{"compound": "isolated S adatom on the bare RuAl(110) surface", "method": "rev-vdW-DF2", "adatom–Al bond length (shortest) at the lowest-barrier diffusion transition state [Å]": 2.27, "transition-state height above the clean surface's topmost atom, for the lowest-barrier hop [Å]": 1.75, "net Bader charge at the saddle point of the lowest-energy hopping path [e]": -0.91, "abs(m_s) of the adatom from Hirshfeld partitioning, saddle point of the lowest-barrier hop [μB]": 0.00}